CuMoRbS<sub>4</sub> (I-4, #82) by r2SCAN meta-GGA => density 3.43 g/cc, formation energy with respect to competing phases -2 meV atom⁻¹, cohesive energy (E<sub>coh</sub>) 4.01 eV atom⁻¹
AlCr<sub>3</sub>Si<sub>5</sub> (C2, #5) by DFT (PBE) => density 4.89 g/cc, formation energy with respect to competing phases 8 meV atom⁻¹, cohesive energy (E<sub>coh</sub>) 4.62 eV atom⁻¹, D(E<sub>F</sub>) 0.50 per eV per atom
MgI2 (Pnnm) by r²SCAN+rVV10 => density 4.56 g/cc, formation energy with respect to competing phases 63 meV atom⁻¹, cohesive energy (E<sub>coh</sub>) 2.73 eV atom⁻¹; vs experimental value: MgI2 (P-3m1): density 4.43 g/cm³ (observed density), cohesive energy 2.52 eV per atom (heats of formation)
AlAuSc (P-6m2, #187), ISPIN = 1 by r2SCAN meta-GGA => density 8.00 g/cc, cohesive energy (E<sub>coh</sub>) 4.46 eV atom⁻¹, D(E<sub>F</sub>) 0.351 per eV per atom
HfIn<sub>5</sub>Ti<sub>4</sub> (P4/m, #83) by DFT (PBEsol) => density 8.29 g/cc, D(E<sub>F</sub>) 0.75 per eV per atom
Li2ZnCl4 (I-4) by DFT (PBE) => density 2.19 g/cc, formation energy with respect to competing phases 4 meV atom⁻¹, cohesive energy (E<sub>coh</sub>) 3.01 eV atom⁻¹
Cr2SiO4 (Fddd) by r²SCAN+U => density 4.23 g/cc, formation energy with respect to competing phases 90 meV atom⁻¹
Cs2MoBr6 (Fm-3m) by r²SCAN+U => density 4.34 g/cc, formation energy with respect to competing phases 5 meV atom⁻¹
Al<sub>2</sub>GaInSb<sub>4</sub> (I-4, #82) by r2SCAN meta-GGA => density 4.92 g/cc, formation energy with respect to competing phases 8 meV atom⁻¹, cohesive energy (E<sub>coh</sub>) 3.07 eV atom⁻¹
ε-iron monosilicide (P2<sub>1</sub>3, #198), ISPIN = 1 by r²SCAN+rVV10 => density 6.57 g/cc, cohesive energy (E<sub>coh</sub>) 5.17 eV atom⁻¹; vs experimental value: FeSi (P213): density 6.1 g/cm³
F<sub>6</sub>MnSc (C2/m, #12) by r²SCAN+U => density 2.37 g/cc, formation energy with respect to competing phases 35 meV atom⁻¹
AlFeMnSn (I-4m2, #119) by r2SCAN meta-GGA => density 6.99 g/cc, cohesive energy (E<sub>coh</sub>) 3.70 eV atom⁻¹, D(E<sub>F</sub>) 0.353 per eV per atom
(C4H4N2)(C2I2) (C2/m) by rev-vdW-DF2 => density 2.70 g/cc
BeCrO<sub>4</sub>V (Pnma, #62) by r2SCAN meta-GGA => density 4.54 g/cc, formation energy with respect to competing phases 9 meV atom⁻¹, cohesive energy (E<sub>coh</sub>) 5.99 eV atom⁻¹
B<sub>4</sub>CoY (Cmmm, #65) by r2SCAN meta-GGA => density 5.58 g/cc, D(E<sub>F</sub>) 0.25 per eV per atom
CrF<sub>6</sub>Mn<sub>2</sub> (C2/m, #12) by r²SCAN+U => density 3.98 g/cc
CdF<sub>10</sub>Hg<sub>4</sub>Pb<sub>2</sub> (I4/mmm, #139) by r2SCAN meta-GGA => density 8.83 g/cc, formation energy with respect to competing phases 28 meV atom⁻¹, cohesive energy (E<sub>coh</sub>) 2.97 eV atom⁻¹
BaFeNiAs2 (P4/nmm) by DFT (PBE) => density 6.53 g/cc, formation energy with respect to competing phases 10 meV atom⁻¹, cohesive energy (E<sub>coh</sub>) 4.11 eV atom⁻¹, D(E<sub>F</sub>) 0.79 per eV per atom
Ba3SrLu2Bi2O12 (P-4m2) by r2SCAN meta-GGA => density 7.88 g/cc, formation energy with respect to competing phases 22 meV atom⁻¹, cohesive energy (E<sub>coh</sub>) 5.41 eV atom⁻¹
BiLi<sub>5</sub>Sb<sub>2</sub>Yb<sub>2</sub> (I4mm, #107) by r²SCAN+rVV10 => density 6.39 g/cc, formation energy with respect to competing phases 30 meV atom⁻¹, cohesive energy (E<sub>coh</sub>) 2.93 eV atom⁻¹, D(E<sub>F</sub>) 0.12 per eV per atom
CsKMnGa4O9 (Cm) by r²SCAN+U => density 5.16 g/cc
B<sub>4</sub>SiU<sub>3</sub> (Pmmm, #47) by r2SCAN meta-GGA => density 12.63 g/cc, formation energy with respect to competing phases 85 meV atom⁻¹, cohesive energy (E<sub>coh</sub>) 6.18 eV atom⁻¹, D(E<sub>F</sub>) 0.80 per eV per atom
LiNaS (P-62m, #189) by r2SCAN meta-GGA => density 2.00 g/cc, formation energy with respect to competing phases 42 meV atom⁻¹, cohesive energy (E<sub>coh</sub>) 3.23 eV atom⁻¹
KMn2As2 (I4/mmm) by r2SCAN meta-GGA => density 4.37 g/cc, cohesive energy (E<sub>coh</sub>) 3.23 eV atom⁻¹, D(E<sub>F</sub>) 0.32 per eV per atom